DFT results

Task: estimate the LDA result for ScGaN2 (Cm) (-1.5% biaxial strain in the (001) plane).
Answer: volume 11.8 Å³ per atom

Task: estimate the PBEsol result for HfZrNi2Al2 (Amm2) (biaxial ε_∥ = +2%, (001) plane).
Answer: lattice constant a 6.998 Å, lattice constant b 12.06 Å, lattice constant c 6.706 Å, density 7.762 g/cm³, mean distance to the nearest neighbour 2.546 Å and shortest distance from Zr to its first shell of neighbours 2.682 Å

Q: What does PBE give for ordered In0.8Ga0.2Sb (Imm2) (+2.4% axial strain in the [001] direction)?
A: The energy relative to the unstrained cell is 2.447 meV/atom and the uniaxial stress, positive in tension is 0.961 GPa.

Task: estimate the PBE0 result for Cu2InGaO4 (P-6m2) (+1.5% strain along [0001], no Poisson relaxation).
Answer: computed smallest direct gap 3.288 eV

Q: What does PW91 give for ordered Sn0.5Ge0.5 (P6_3/mmc) (at a pressure of 6 GPa) (remark: doubtful: it includes the strain energy of another functional's geometry)?
A: The enthalpy relative to the Pmma structure is -32.02 meV/atom.

Q: What does PET-OMAD-S (machine-learned potential) give for Ga3As2Sb (I-4m2)?
A: The bulk modulus is 57 GPa.

Q: What does HSE03 give for a sheet of NiClI (both in-plane lattice constants changed by +1%) (remark: doubtful)?
A: The electron affinity is 4.67 eV.

Q: What does MACE-MPA-0 (machine-learned potential) give for YMn2Ge2C (P4/mmm)?
A: The elastic constant C44 is 65.01 GPa.

Task: estimate the revPBE result for FeSi (C2/m) (remark: doubtful: it includes the strain energy of another functional's geometry).
Answer: formation energy -0.31 eV per atom
Measurements on FeSi (P213) find a formation enthalpy of -19.2 kcal/mol (298 K, listed as formation energy).

Task: estimate the MACE-MPA-0 (machine-learned potential) result for Y3ScNi4Sb4 (P-43m).
Answer: bulk modulus 99 GPa

Q: What does GFN1-xTB (tight binding) give for GeSi2N4 (P21/m) (-2.4% biaxial strain in the (001) plane)?
A: The volume is 11.5 Å³ per atom.

Q: What does PBEsol give for CsRbGe2Cl6 (Pm)?
A: The density is 3.021 g/cm³, the mean distance to the nearest neighbour is 2.543 Å, the lattice constant a is 5.853 Å, the lattice constant b is 7.034 Å, the lattice constant c is 8.025 Å and the β of the conventional cell is 106.5 °.